Simulation summary

Within r2SCAN, MgFeCo<sub>2</sub> in R-3m is found to have a bulk modulus K of 129 GPa.
Ra<sub>2</sub>Ba<sub>4</sub>Au<sub>3</sub>Sb<sub>3</sub> in P-3m1 was studied in r2SCAN+rVV10, where its bulk modulus K equals 36 GPa.
monoclinic tungsten dioxide in P2<sub>1</sub>/c was studied in r2SCAN+U, where its bulk modulus K equals 243 GPa.
Within r2SCAN, Cu3Au-type MnNi<sub>3</sub> is found to have a bulk modulus K of 190 GPa.
TiMnCo<sub>4</sub>Ge<sub>2</sub> in P4/mmm was studied in r2SCAN, where its bulk modulus K equals 203 GPa.
Within r2SCAN, Ca<sub>2</sub>La<sub>4</sub>Ni<sub>3</sub>N<sub>6</sub> in I4/mmm is found to have a bulk modulus K of 115 GPa.
Ti<sub>2</sub>MnIn in P4/mmm was studied in r2SCAN, where its bulk modulus K equals 135 GPa.
GdBiO<sub>3</sub> in Cc was studied in r2SCAN, where its bulk modulus K equals 109 GPa.